| formula | functional | remark | result |
|---|---|---|---|
| amorphous Si60Y40 oxide | r2SCAN+rVV10 | a learned potential made the glass | density 3.589 g/cm³; Young modulus 80.9 GPa; average cation coordination number 4.97; mean bond distance 1.985 Å; formation energy E_f -3.33 eV per atom |
| amorphous 40.7Al2O3–51.9BaO–7.4B2O3 (mol%) | r2SCAN meta-GGA | a learned potential made the glass | static relative permittivity εr 9.44 |
| amorphous 53ZnO–30SiO2–17WO3 (mol%) | r2SCAN meta-GGA | a learned potential made the glass | static relative permittivity εr 8.43 |
| a-Sb40Ge8Se52 | r2SCAN with HSE06's shift | a learned potential made the glass | refractive index at 1550 nm 3.655 |
| a-B37N31C27H5 (density 2.925 g/cm³) | r2SCAN+rVV10 | a learned potential made the glass | Young modulus 457 GPa |
| amorphous Ti46Hf25Zr24Al5 oxide | r2SCAN+rVV10 | a learned potential made the glass | density 5.785 g/cm³; Young modulus 121 GPa; average cation coordination number 6.00; mean bond distance 2.034 Å; formation energy E_f -3.49 eV per atom |
| a-Mo44B40Ti10W6 | r2SCAN meta-GGA | a learned potential made the glass | density 8.622 g/cm³; mean bond distance 2.577 Å; formation energy E_f -0.170 eV per atom |
| amorphous 72ZrO2–28TiO2 (mol%) | r2SCAN with HSE06's shift | a learned potential made the glass | computed Tauc-plot optical bandgap 4.35 eV; refractive index at 633 nm 2.259 |
| amorphous 85.7SiO2–14.3Na2O (mol%) | r2SCAN with HSE06's shift | a learned potential made the glass | computed Tauc-plot optical bandgap 6.37 eV; refractive index at 633 nm 1.497 |
| amorphous 67.5SiO2–22.5B2O3–9.9P2O5 (mol%) | r2SCAN meta-GGA | a learned potential made the glass | static relative permittivity εr 4.02 |
| a-Hf0.9Al0.1O0.78N0.78 | r2SCAN with HSE06's shift | a learned potential made the glass | computed Tauc-plot optical bandgap 3.29 eV; refractive index at 633 nm 2.439 |
| amorphous 75.1SiO2–10.5Al2O3–14.4ZrO2 (mol%) | r2SCAN meta-GGA | a learned potential made the glass | static relative permittivity εr 5.32 |
| amorphous 51SnO2–29SiO2–20WO3 (mol%) | r2SCAN with HSE06's shift | a learned potential made the glass | computed Tauc-plot optical bandgap 3.89 eV; refractive index at 633 nm 1.857 |
| amorphous Si20Ga15S65 | a learned potential | - | density 2.095 g/cm³; number density of atoms 34.18 atoms/nm³; mean coordination number 2.803 |
| a-Si0.8B0.2O0.95N0.633 | r2SCAN+rVV10 | a learned potential made the glass | density 2.539 g/cm³; Young modulus 129 GPa; average cation coordination number 3.79; mean bond distance 1.638 Å; formation energy E_f -2.05 eV per atom |
| a-B46N46H8 (density 2.975 g/cm³) | r2SCAN with HSE06's shift | a learned potential made the glass; this method failed a lab check: refractive index | refractive index at 633 nm 2.184 |